We ran r2SCAN with hybrid band edges on the Si0.8Ge0.2O2/GaN interface (remark: a learned potential made the glass; this method failed a lab check: barrier for electrons) and found that its conduction band lineup (insulator measured from the semiconductor) is 3.10 eV. When a film of ZnTe (110) (F-43m) on ZrO2 (110) (Fm-3m) is calculated with r2SCAN+rVV10, the work of interfacial separation is 0.750 J m⁻², the shortest film–substrate distance is 1.86 Å and the dipole-induced potential shift at the interface is 1.42 eV. We ran r2SCAN+rVV10 with HSE06 band edges on a Dy2O2Te (103) (I4/mmm)/PbS (110) (Fm-3m) heterostructure (remark: 4f levels left out) and found that its valence band lineup (film measured from the substrate) is 0.138 eV and its conduction band lineup (film measured from the substrate) is 1.36 eV. We ran r2SCAN+rVV10 on a film of NbRu (101) (P4/mmm) on CdF2 (110) (Fm-3m) and found that its shortest film–substrate distance is 2.00 Å and its dipole-induced potential shift at the interface is 0.713 eV. When a film of ScS (100) (Fm-3m) on GaSb (100) (F-43m), coincidence cell 2 is calculated with r2SCAN+rVV10 (remark: this method failed a lab check: work of separation), the work of interfacial separation is 0.889 J m⁻². We ran r2SCAN+rVV10 with HSE06 band edges on a TeO2/GaSe van der Waals heterostructure and found that its conduction band lineup (top layer measured from the bottom layer) is 0.388 eV. We ran r2SCAN+rVV10 on the SrO-terminated cubic perovskite-structured SrTiO3 (001)–Pt3Sn (111) interface and found that its interfacial distance is 2.65 Å. When NiRhBeSi in Pmmm is calculated with DFT-r2SCAN, the net magnetic moment μ is 0.00 μB per atom.